Calculated properties

## rock-salt CrN [Fm-3m], (311) surface
r2SCAN+rVV10 results
surface formation energy: 3.11 J m-2

## Ge2ScSe6V(102) surface [F222]
r2SCAN+rVV10 results
surface formation energy: 0.43 J m-2